First-principles data

Crystal	Symmetry	Method	Result
ScAg4Sn	P6/mmm	r2SCAN	electrons per atom (filled shells, Sn 5p) 3.3; band centre from the Fermi level (filled shells, Sn 5p) -2.76 eV
SnNaRbF₆	P3̄1c	r2SCAN	electrons per atom (filled shells, Rb 4p) 6.0; band centre from the valence band top (filled shells, Rb 4p) -5.86 eV; electrons per atom (filled shells, Sn 5s) 0.5; band centre from the valence band top (filled shells, Sn 5s) -4.57 eV; electrons per atom (filled shells, Sn 5p) 0.7; band centre from the valence band top (filled shells, Sn 5p) -2.36 eV
Be₂PbK₂F₈	R3̄m	r2SCAN	electrons per atom (filled shells, K 3p) 6.0; band centre from the valence band top (filled shells, K 3p) -9.89 eV; electrons per atom (filled shells, Pb 6s) 1.9; band centre from the valence band top (filled shells, Pb 6s) -3.91 eV; electrons per atom (filled shells, Pb 6p) 0.6; band centre from the valence band top (filled shells, Pb 6p) -2.73 eV
WLa₃O₇	P2₁/m	r²SCAN+U	electrons per atom (filled shells, O 2p) 4.8; band centre from the valence band top (filled shells, O 2p) -3.81 eV
Zn₂Ba₃Ge₂	C2/m	r2SCAN	electrons per atom (filled shells, Ba 5p) 6.0; band centre from the Fermi level (filled shells, Ba 5p) -14.03 eV; electrons per atom (filled shells, Zn 3d) 10; band centre from the Fermi level (filled shells, Zn 3d) -7.45 eV; electrons per atom (filled shells, Ge 4s) 1.7; band centre from the Fermi level (filled shells, Ge 4s) -7.87 eV
HgTl₂GeCl₆	P1̄	r²SCAN+rVV10	electrons per atom (filled shells, Tl 6s) 2.0; band centre from the valence band top (filled shells, Tl 6s) -4.08 eV; electrons per atom (filled shells, Tl 6p) 0.7; electrons per atom (filled shells, Hg 5d) 10; band centre from the valence band top (filled shells, Hg 5d) -6.51 eV; electrons per atom (filled shells, Ge 4s) 1.9
AlZr₃C₂ MAX phase	P6₃/mmc	r2SCAN	electrons per atom (filled shells, Zr 4d) 2.8; electrons per atom (filled shells, Al 3p) 2.2; band centre from the Fermi level (filled shells, Al 3p) -1.84 eV; electrons per atom (filled shells, C 2p) 3.3; band centre from the Fermi level (filled shells, C 2p) -2.92 eV
Zn₂AgTe₃	Cc	r²SCAN+rVV10	electrons per atom (filled shells, Te 5p) 4.9; band centre from the Fermi level (filled shells, Te 5p) -2.30 eV
Ba₆As₂NSe	P2₁/c	r²SCAN+rVV10	electrons per atom (filled shells, N 2p) 4.8; band centre from the Fermi level (filled shells, N 2p) -1.89 eV; electrons per atom (filled shells, Se 4p) 5.3; band centre from the Fermi level (filled shells, Se 4p) -3.51 eV
BaAg9Zn3	C2/m	r2SCAN	electrons per atom (filled shells, Ba 5p) 6.0; band centre from the Fermi level (filled shells, Ba 5p) -13.73 eV; electrons per atom (filled shells, Ag 4d) 9.9; band centre from the Fermi level (filled shells, Ag 4d) -4.97 eV; electrons per atom (filled shells, Zn 3d) 10; band centre from the Fermi level (filled shells, Zn 3d) -7.65 eV
RhMnGe	P6₃/mmc	r2SCAN	electrons per atom (filled shells, Mn 3d) 5.6; band centre from the Fermi level (filled shells, Mn 3d) -3.23 eV; electrons per atom (filled shells, Rh 4d) 8.5; band centre from the Fermi level (filled shells, Rh 4d) -3.06 eV; electrons per atom (filled shells, Ge 4s) 1.4; band centre from the Fermi level (filled shells, Ge 4s) -9.89 eV
Cs2LiGdCl6	Fm-3m	r²SCAN+rVV10	electrons per atom (filled shells, Cs 5p) 6.0; band centre from the valence band top (filled shells, Cs 5p) -5.75 eV; electrons per atom (filled shells, Gd 5d) 1.7; electrons per atom (filled shells, Gd 4f) 7.1; band centre from the valence band top (filled shells, Gd 4f) -2.83 eV; electrons per atom (filled shells, Cl 3p) 5.6